Simulation summary

ZnEt2 adsorbed on 4H-SiC(0001), with one H on each top Si atom, coverage 0.64 per nm², intact
functional: r2SCAN+rVV10
min. nonbonded d(Zn···H), Zn in adsorbate, H in surface: 3.02 Å